First-principles data

When the (011) surface plane of Sc$_{3}$RuRh$_{2}$Ge$_{3}$ [Amm2] (terminated by a half-occupied layer of Ge over Sc, Sc, Ge and Ru and, on the other side, terminated by a half-occupied layer of Ge over Rh) is calculated with r2SCAN, the mean surface energy γ is 2.04 J m-2 and the mean direction-averaged surface stress (tensile positive) is 1.4 N/m.
We ran r2SCAN on the (0001) surface plane of Y$_{3}$Mg$_{3}$IrPd$_{2}$ [P$\bar{6}$2m] (terminated by Y$_{3}$Ir over Mg$_{3}$Pd$_{2}$ and, on the other side, terminated by Mg$_{3}$Pd$_{2}$ over Y$_{3}$Ir) and found that its mean surface energy γ is 1.19 J m-2 and its mean direction-averaged surface stress (tensile positive) is 0.8 N/m.
When the (101) surface of FePd2 [I4/mmm] (ending in Pd over Pd and, on the other side, ending in Fe over Pd) is calculated with r2SCAN, the mean surface energy γ is 1.87 J m-2 and the mean direction-averaged surface stress (tensile positive) is 1.6 N/m.
When the (111) surface plane of TiMnIrGe [F$\bar{4}$3m] (terminated by Ti over Ir and, on the other side, terminated by Mn over Ge) is calculated with r2SCAN, the mean surface energy γ is 2.58 J m-2 and the mean direction-averaged surface stress (tensile positive) is 1.8 N/m.